First-principles data

crystal; symmetry; case; functional; remark; largest shift of a host atom [Å]
Au3Ca2Ga4In; P-4m2; neutral Ca interstitial (Ca_i), 30-atom cell; r2SCAN meta-GGA; -; 2.305
Sn5Si2Ge7; R3m; neutral H interstitial, 42-atom cell; r2SCAN meta-GGA; -; 1.820
Ag4Au3Mg2; C2/m; neutral Mg interstitial (Mg_i), 36-atom cell; r2SCAN meta-GGA; doubtful: a label or description may not fit the structure that was computed; 2.843
K2O6TaZr; Fm-3m; neutral Zr interstitial (Zr_i), 40-atom cell; r2SCAN meta-GGA; -; 1.039
portlandite CaH2O2; -; neutral interstitial Li atom (Li_i), 70-atom cell; r2SCAN meta-GGA; -; 1.254
Ba2O6RuTi; I4/mmm; neutral O interstitial (O_i), 30-atom cell; r2SCAN meta-GGA; -; 0.479
F6GaNaSr; P312; neutral interstitial O atom (O_i), 27-atom cell; HSE06 hybrid DFT; -; 1.115
LaRhAl4Si2; P4/mmm; neutral C interstitial, 32-atom cell; r2SCAN meta-GGA; -; 0.270